Computed values

O$_3$SiZn in P2$_1$, monoclinic was studied in r²SCAN, where its ε$_{inf}$ equals 2.69, its minimum optical phonon frequency at q = 0 equals 76 cm⁻¹ and its ω$_{max}$(Γ) with LO–TO splitting equals 1178 cm⁻¹.
Within HSEsol, In$_4$S$_4$Sn in Pa$\bar{3}$, cubic is found to have an ε$_{inf}$ of 7.24, a minimum optical phonon frequency at q = 0 of 40 cm⁻¹ and an ω$_{max}$(Γ) with LO–TO splitting of 334 cm⁻¹.
Within r²SCAN, Al$_7$N$_8$Sc in Pm, monoclinic is found to have an ε$_{inf}$ of 4.58, a minimum optical phonon frequency at q = 0 of 133 cm⁻¹ and an ω$_{max}$(Γ) with LO–TO splitting of 884 cm⁻¹.
FO$_2$V in C2/m, monoclinic was studied in r2SCAN+U, where its ε$_{inf}$ equals 4.25, its frequency of the lowest-lying optical mode equals 9 cm⁻¹, its ω$_{max}$(Γ) with LO–TO splitting equals 1104 cm⁻¹, its maximum refractive index n over all polarization directions equals 2.54 and its largest principal Born effective charge of V equals 9.09 e.